Relaxed structures from a DFT study of Ti on Al's site at the perfect basal screw dislocation in AlN (P63mc)

They can include metastable forms and reference structures, such as a clean host or a free molecule. Learned potentials proposed many of the starting structures, and made any amorphous part.

The defect in the perfect supercell (Al287N288Ti, net moment 1 μB), relaxed in r2SCAN:
576
Lattice="16.144 -14.9349 0 16.144 14.9349 0 0 0 12.4276" pbc="T T T"
N 17.931 -13.002 0.015
Al 14.349 -12.461 0.001
N 14.349 -10.561 0.001
N 19.738 -10.559 0
Al 12.556 -9.973 0.001
Al 17.938 -9.984 0.001
N 12.556 -8.073 0
N 17.938 -8.078 0.001
N 23.319 -8.073 0
Al 8.97 -7.484 0
Al 14.35 -7.483 0
Al 19.73 -7.487 0
N 8.971 -5.585 -0.001
N 14.351 -5.583 0
N 19.731 -5.585 0
N 25.112 -5.584 0
Al 12.557 -4.995 0
Al 17.938 -4.996 0
Al 23.318 -4.995 0
N 12.558 -3.095 -0.001
N 17.938 -3.095 0
N 23.317 -3.095 0
N 28.696 -3.095 0.001
Al 14.352 -2.506 0
Al 19.731 -2.506 0
Al 25.11 -2.506 0
N 14.352 -0.606 0
N 19.731 -0.606 0
N 25.11 -0.606 0
N 30.494 -0.606 0
Ti 1.78 -0.134 0.032
Al 12.559 -0.016 -0.001
Al 17.938 -0.016 0
Al 23.316 -0.017 0
Al 28.695 -0.017 -0.001
N 7.178 1.883 -0.001
N 12.558 1.884 -0.001
N 17.938 1.884 0
N 23.317 1.884 0
N 28.698 1.883 0.001
Al 3.587 2.47 0.006
Al 8.971 2.472 -0.001
Al 14.352 2.474 0
Al 19.731 2.474 0
Al 25.111 2.473 0
N 8.97 4.372 0
N 14.351 4.375 0
N 19.731 4.374 0
N 25.112 4.372 0
Al 7.176 4.963 0
Al 12.557 4.961 0
Al 17.938 4.964 0
Al 23.319 4.961 0
N 12.556 6.861 0
N 17.938 6.865 0
N 23.321 6.86 0
Al 14.348 7.449 0
Al 8.968 7.451 0
Al 19.73 7.457 -0.001
N 14.347 9.347 0.001
Al 12.553 9.94 0
Al 17.938 9.962 0
N 17.938 11.894 0.001
Al 14.346 12.427 0
N 15.237 -13.047 1.562
Al 17.034 -12.45 1.564
N 11.658 -10.562 1.554
N 17.035 -10.553 1.562
Al 15.243 -9.969 1.556
Al 20.63 -9.972 1.553
N 9.866 -8.073 1.553
N 15.245 -8.07 1.554
N 20.629 -8.072 1.555
Al 11.66 -7.484 1.554
Al 17.041 -7.486 1.553
Al 22.422 -7.484 1.554
N 6.282 -5.587 1.553
N 11.661 -5.584 1.553
N 17.041 -5.585 1.554
N 22.422 -5.584 1.554
Al 9.868 -4.995 1.553
Al 15.248 -4.995 1.554
Al 20.628 -4.996 1.553
Al 26.008 -4.995 1.554
N 4.495 -3.106 1.562
N 9.869 -3.095 1.553
N 15.248 -3.095 1.553
N 20.627 -3.095 1.553
N 26.006 -3.095 1.554
Al 6.288 -2.507 1.555
Al 11.662 -2.505 1.553
Al 17.041 -2.506 1.553
Al 22.42 -2.506 1.553
Al 27.799 -2.506 1.555
N 6.304 -0.609 1.561
N 11.664 -0.606 1.553
N 17.042 -0.605 1.553
N 22.42 -0.606 1.553
N 27.799 -0.606 1.554
Al 4.517 -0.016 1.556
Al 9.871 -0.017 1.553
Al 15.248 -0.016 1.553
Al 20.627 -0.016 1.553
Al 26.005 -0.016 1.554
Al 31.347 -0.008 1.577
N 4.491 1.881 1.557
N 9.868 1.883 1.553
N 15.248 1.884 1.553
N 20.627 1.884 1.553
N 26.007 1.883 1.554
Al 6.283 2.474 1.553
Al 11.661 2.473 1.553
Al 17.041 2.474 1.553
Al 22.421 2.473 1.553
Al 27.801 2.474 1.554
N 6.281 4.373 1.554
N 11.66 4.372 1.553
N 17.041 4.374 1.553
N 22.421 4.373 1.553
Al 9.866 4.962 1.553
Al 15.248 4.964 1.553
Al 20.628 4.963 1.552
Al 26.009 4.962 1.554
N 9.866 6.862 1.553
N 15.249 6.865 1.554
N 20.628 6.865 1.551
Al 22.424 7.449 1.553
Al 11.659 7.45 1.553
Al 17.042 7.457 1.552
N 11.658 9.35 1.554
N 17.042 9.363 1.55
Al 15.24 9.935 1.554
Al 20.634 9.934 1.558
N 15.234 11.832 1.557
Al 17.022 12.409 1.584
N 0.826 -0.628 1.669
N 17.936 -13.047 3.118
Al 14.343 -12.457 3.114
N 14.346 -10.559 3.111
N 19.731 -10.561 3.107
Al 12.553 -9.971 3.109
Al 17.938 -9.969 3.111
N 12.556 -8.072 3.108
N 17.938 -8.07 3.109
N 23.319 -8.073 3.107
Al 8.97 -7.485 3.107
Al 14.35 -7.482 3.108
Al 19.732 -7.483 3.107
N 8.972 -5.585 3.107
N 14.351 -5.583 3.107
N 19.732 -5.583 3.107
N 25.111 -5.584 3.107
Al 7.179 -4.997 3.107
Al 12.557 -4.994 3.107
Al 17.938 -4.995 3.107
Al 23.318 -4.995 3.107
N 7.182 -3.098 3.108
N 12.558 -3.095 3.106
N 17.938 -3.095 3.107
N 23.317 -3.095 3.107
N 28.693 -3.098 3.109
Al 3.59 -2.508 3.106
Al 8.974 -2.506 3.107
Al 14.352 -2.506 3.106
Al 19.731 -2.506 3.107
Al 25.11 -2.506 3.107
N 3.588 -0.605 3.101
N 8.979 -0.606 3.109
N 14.353 -0.605 3.106
N 19.731 -0.606 3.107
N 25.109 -0.606 3.107
N 30.466 -0.607 3.125
Al 7.189 -0.015 3.111
Al 12.56 -0.016 3.106
Al 17.938 -0.016 3.106
Al 23.316 -0.017 3.107
Al 28.682 -0.014 3.115
N 7.18 1.885 3.108
N 12.558 1.884 3.106
N 17.938 1.884 3.106
N 23.317 1.883 3.107
N 28.693 1.885 3.11
Al 3.588 2.474 3.107
Al 8.973 2.474 3.107
Al 14.352 2.473 3.106
Al 19.731 2.474 3.106
Al 25.11 2.473 3.107
N 8.971 4.373 3.107
N 14.351 4.374 3.106
N 19.731 4.374 3.106
N 25.112 4.372 3.107
Al 7.176 4.962 3.107
Al 12.557 4.962 3.106
Al 17.937 4.963 3.106
Al 23.319 4.961 3.107
N 12.556 6.861 3.107
N 17.937 6.864 3.105
N 23.32 6.861 3.107
Al 14.349 7.449 3.108
Al 19.733 7.449 3.108
Al 8.968 7.451 3.107
N 14.348 9.348 3.109
N 19.733 9.347 3.108
Al 12.553 9.938 3.108
Al 17.941 9.935 3.112
N 17.942 11.832 3.117
Al 14.34 12.429 3.113
Al 1.794 -0.008 3.15
N 15.245 -13.051 4.664
Al 17.038 -12.456 4.668
N 11.657 -10.561 4.662
N 17.039 -10.558 4.664
Al 15.245 -9.97 4.663
Al 20.629 -9.972 4.66
N 9.866 -8.073 4.66
N 15.247 -8.071 4.661
N 20.629 -8.072 4.661
Al 11.659 -7.483 4.661
Al 17.041 -7.482 4.662
Al 22.422 -7.484 4.66
N 6.28 -5.585 4.66
N 11.661 -5.584 4.66
N 17.041 -5.583 4.661
N 22.421 -5.584 4.66
Al 9.868 -4.995 4.66
Al 15.248 -4.994 4.661
Al 20.628 -4.994 4.66
Al 26.007 -4.996 4.661
N 4.488 -3.095 4.659
N 9.87 -3.096 4.66
N 15.248 -3.094 4.66
N 20.627 -3.094 4.66
N 26.005 -3.096 4.661
Al 6.282 -2.507 4.659
Al 11.663 -2.506 4.66
Al 17.042 -2.506 4.66
Al 22.42 -2.506 4.66
Al 27.797 -2.506 4.663
N 0.892 -0.607 4.681
N 6.283 -0.606 4.659
N 11.665 -0.606 4.66
N 17.042 -0.605 4.66
N 22.42 -0.606 4.66
N 27.791 -0.607 4.666
Al 4.49 -0.016 4.658
Al 9.873 -0.016 4.66
Al 15.249 -0.016 4.66
Al 20.627 -0.017 4.66
Al 26.001 -0.016 4.663
Al 31.384 -0.017 4.667
N 4.486 1.883 4.66
N 9.869 1.884 4.66
N 15.248 1.884 4.66
N 20.627 1.884 4.66
N 26.005 1.884 4.662
Al 6.28 2.474 4.66
Al 11.662 2.473 4.66
Al 17.041 2.473 4.66
Al 22.421 2.472 4.66
Al 27.798 2.475 4.663
N 6.279 4.373 4.66
N 11.661 4.373 4.66
N 17.041 4.373 4.659
N 22.422 4.372 4.66
Al 9.867 4.962 4.66
Al 15.247 4.961 4.66
Al 20.628 4.961 4.66
Al 26.008 4.962 4.661
N 9.866 6.862 4.66
N 15.247 6.861 4.661
N 20.629 6.86 4.66
Al 17.04 7.449 4.661
Al 22.423 7.45 4.66
Al 11.659 7.45 4.66
N 11.657 9.35 4.661
N 17.039 9.347 4.661
Al 15.246 9.939 4.661
Al 20.631 9.939 4.66
N 15.245 11.84 4.661
Al 17.04 12.428 4.667
N 17.939 -13.048 6.217
Al 14.347 -12.462 6.217
N 14.348 -10.562 6.216
N 19.732 -10.561 6.214
Al 12.555 -9.972 6.215
Al 17.938 -9.971 6.216
N 12.556 -8.073 6.214
N 17.938 -8.071 6.215
N 23.319 -8.073 6.214
Al 8.969 -7.484 6.214
Al 14.35 -7.483 6.215
Al 19.732 -7.483 6.214
N 8.971 -5.585 6.213
N 14.351 -5.583 6.214
N 19.731 -5.583 6.214
N 25.111 -5.585 6.214
Al 7.178 -4.995 6.213
Al 12.558 -4.995 6.214
Al 17.938 -4.994 6.214
Al 23.317 -4.995 6.214
N 7.179 -3.096 6.212
N 12.559 -3.095 6.213
N 17.938 -3.094 6.214
N 23.316 -3.095 6.214
N 28.697 -3.096 6.215
Al 3.59 -2.507 6.212
Al 8.973 -2.506 6.212
Al 14.352 -2.505 6.214
Al 19.731 -2.506 6.214
Al 25.108 -2.506 6.214
N 3.591 -0.605 6.21
N 8.974 -0.606 6.212
N 14.354 -0.605 6.213
N 19.731 -0.605 6.214
N 25.106 -0.606 6.215
N 30.486 -0.607 6.216
Al 1.796 -0.012 6.215
Al 7.18 -0.016 6.211
Al 12.561 -0.016 6.213
Al 17.938 -0.016 6.214
Al 23.314 -0.017 6.214
Al 28.693 -0.017 6.216
N 7.178 1.884 6.213
N 12.559 1.884 6.213
N 17.937 1.884 6.214
N 23.316 1.883 6.214
N 28.697 1.883 6.215
Al 3.589 2.475 6.214
Al 8.971 2.473 6.213
Al 14.352 2.473 6.213
Al 19.731 2.472 6.214
Al 25.109 2.473 6.215
N 8.97 4.373 6.213
N 14.351 4.372 6.213
N 19.732 4.372 6.213
N 25.111 4.373 6.214
Al 7.176 4.962 6.213
Al 12.557 4.962 6.213
Al 17.938 4.961 6.213
Al 23.318 4.961 6.214
N 12.556 6.861 6.214
N 17.939 6.86 6.213
N 23.319 6.861 6.213
Al 19.732 7.449 6.213
Al 8.968 7.451 6.214
Al 14.349 7.45 6.214
N 19.733 9.349 6.213
N 14.348 9.35 6.214
Al 12.554 9.939 6.214
Al 17.939 9.937 6.214
N 17.941 11.835 6.213
Al 14.347 12.429 6.215
N 0.895 -0.609 7.747
N 15.246 -13.052 7.769
Al 17.039 -12.458 7.769
N 11.658 -10.562 7.768
N 17.04 -10.56 7.768
Al 15.246 -9.972 7.769
Al 20.629 -9.972 7.768
N 9.866 -8.073 7.767
N 15.247 -8.072 7.768
N 20.629 -8.072 7.767
Al 11.66 -7.484 7.768
Al 17.041 -7.483 7.768
Al 22.422 -7.484 7.767
N 6.28 -5.586 7.766
N 11.661 -5.584 7.767
N 17.041 -5.583 7.768
N 22.421 -5.584 7.768
Al 9.868 -4.995 7.766
Al 15.248 -4.994 7.768
Al 20.628 -4.995 7.768
Al 26.008 -4.996 7.767
N 4.489 -3.096 7.763
N 9.87 -3.096 7.765
N 15.248 -3.094 7.767
N 20.627 -3.095 7.768
N 26.005 -3.096 7.767
Al 6.283 -2.507 7.764
Al 11.663 -2.506 7.766
Al 17.042 -2.506 7.768
Al 22.42 -2.506 7.768
Al 27.798 -2.506 7.767
N 6.285 -0.606 7.763
N 11.665 -0.606 7.765
N 17.042 -0.605 7.767
N 22.419 -0.606 7.768
N 27.793 -0.607 7.766
Al 4.491 -0.016 7.762
Al 9.873 -0.016 7.763
Al 15.249 -0.016 7.767
Al 20.627 -0.017 7.768
Al 26.003 -0.016 7.767
Al 31.388 -0.019 7.766
N 4.487 1.884 7.766
N 9.869 1.884 7.765
N 15.248 1.884 7.767
N 20.627 1.884 7.768
N 26.006 1.883 7.768
Al 6.28 2.474 7.766
Al 11.662 2.473 7.766
Al 17.041 2.473 7.767
Al 22.421 2.472 7.768
Al 27.8 2.474 7.768
N 6.279 4.373 7.767
N 11.661 4.373 7.767
N 17.041 4.373 7.767
N 22.422 4.372 7.767
Al 9.867 4.962 7.766
Al 15.247 4.961 7.767
Al 20.628 4.96 7.767
Al 26.009 4.962 7.768
N 9.866 6.862 7.767
N 15.246 6.86 7.766
N 20.629 6.859 7.766
Al 11.659 7.45 7.767
Al 17.04 7.448 7.766
Al 22.423 7.45 7.766
N 11.657 9.349 7.767
N 17.039 9.346 7.765
Al 15.246 9.938 7.767
Al 20.631 9.939 7.765
N 15.247 11.839 7.768
Al 17.042 12.428 7.762
N 17.938 -13.048 9.321
Al 14.347 -12.461 9.32
N 14.348 -10.562 9.321
N 19.732 -10.56 9.32
Al 12.555 -9.973 9.321
Al 17.937 -9.972 9.322
N 12.556 -8.073 9.321
N 17.938 -8.072 9.321
N 23.319 -8.073 9.32
Al 8.97 -7.485 9.32
Al 14.35 -7.483 9.321
Al 19.732 -7.484 9.321
N 8.972 -5.585 9.32
N 14.351 -5.583 9.321
N 19.731 -5.584 9.321
N 25.112 -5.584 9.321
Al 7.179 -4.997 9.318
Al 12.558 -4.995 9.32
Al 17.938 -4.995 9.322
Al 23.318 -4.995 9.321
N 7.182 -3.098 9.315
N 12.559 -3.095 9.32
N 17.938 -3.095 9.321
N 23.317 -3.095 9.321
N 28.694 -3.098 9.32
Al 3.591 -2.508 9.316
Al 8.975 -2.506 9.318
Al 14.352 -2.506 9.321
Al 19.731 -2.506 9.321
Al 25.11 -2.506 9.321
N 3.592 -0.606 9.315
N 8.981 -0.606 9.315
N 14.353 -0.605 9.32
N 19.731 -0.606 9.321
N 25.109 -0.606 9.322
N 30.473 -0.609 9.309
Al 1.794 -0.01 9.287
Al 7.191 -0.015 9.31
Al 12.56 -0.016 9.32
Al 17.938 -0.016 9.321
Al 23.316 -0.017 9.321
Al 28.688 -0.016 9.316
N 7.18 1.885 9.318
N 12.558 1.884 9.32
N 17.938 1.884 9.321
N 23.317 1.883 9.321
N 28.696 1.884 9.321
Al 3.588 2.475 9.321
Al 8.973 2.474 9.319
Al 14.352 2.473 9.321
Al 19.731 2.473 9.321
Al 25.111 2.473 9.321
N 8.971 4.373 9.32
N 14.351 4.373 9.321
N 19.731 4.374 9.321
N 25.112 4.372 9.321
Al 7.177 4.963 9.32
Al 12.557 4.961 9.32
Al 17.937 4.963 9.321
Al 23.319 4.961 9.32
N 12.556 6.861 9.321
N 17.937 6.864 9.322
N 23.32 6.86 9.32
Al 14.349 7.449 9.319
Al 19.733 7.447 9.319
Al 8.969 7.451 9.321
N 14.348 9.347 9.319
N 19.734 9.344 9.317
Al 12.553 9.938 9.32
Al 17.942 9.932 9.314
N 17.945 11.825 9.308
Al 14.342 12.428 9.318
N 0.848 -0.646 10.761
Al 17.023 12.41 10.841
N 15.241 -13.054 10.873
Al 17.037 -12.465 10.881
N 11.659 -10.562 10.875
N 17.037 -10.559 10.87
Al 15.246 -9.972 10.874
Al 20.63 -9.973 10.875
N 9.866 -8.074 10.874
N 15.246 -8.072 10.875
N 20.629 -8.072 10.874
Al 11.66 -7.484 10.874
Al 17.041 -7.487 10.876
Al 22.422 -7.484 10.874
N 6.283 -5.588 10.873
N 11.661 -5.584 10.874
N 17.041 -5.585 10.875
N 22.422 -5.584 10.874
Al 9.868 -4.995 10.873
Al 15.248 -4.995 10.874
Al 20.628 -4.996 10.875
Al 26.008 -4.995 10.874
N 4.496 -3.109 10.861
N 9.869 -3.095 10.873
N 15.248 -3.095 10.874
N 20.627 -3.095 10.874
N 26.007 -3.096 10.874
Al 6.288 -2.507 10.867
Al 11.662 -2.505 10.873
Al 17.041 -2.506 10.874
Al 22.42 -2.506 10.874
Al 27.8 -2.507 10.874
N 6.308 -0.608 10.858
N 11.664 -0.606 10.873
N 17.042 -0.605 10.874
N 22.42 -0.606 10.875
N 27.799 -0.606 10.874
Al 4.523 -0.01 10.853
Al 9.871 -0.017 10.872
Al 15.248 -0.016 10.874
Al 20.627 -0.016 10.874
Al 26.005 -0.017 10.875
Al 31.372 -0.016 10.853
N 4.489 1.887 10.873
N 9.868 1.883 10.873
N 15.248 1.884 10.874
N 20.627 1.884 10.874
N 26.007 1.883 10.875
Al 6.283 2.475 10.873
Al 11.661 2.473 10.873
Al 17.041 2.474 10.874
Al 22.421 2.473 10.874
Al 27.801 2.473 10.875
N 6.281 4.374 10.873
N 11.66 4.372 10.874
N 17.041 4.374 10.874
N 22.421 4.373 10.874
Al 9.867 4.962 10.874
Al 15.248 4.963 10.874
Al 20.628 4.963 10.875
Al 26.009 4.962 10.874
N 9.866 6.862 10.874
N 15.249 6.865 10.874
N 20.628 6.864 10.875
Al 22.425 7.448 10.874
Al 11.659 7.45 10.874
Al 17.042 7.456 10.876
N 11.658 9.35 10.874
N 17.043 9.362 10.877
Al 15.24 9.934 10.874
Al 20.634 9.933 10.867
N 15.233 11.828 10.873
Al 7.178 -4.996 12.426
N 7.179 -3.096 12.426
Al 3.628 -2.525 12.425
Al 8.973 -2.506 12.426
N 3.716 -0.645 12.409
N 8.978 -0.606 12.426
Al 7.184 -0.019 12.424
N 19.729 9.362 12.426
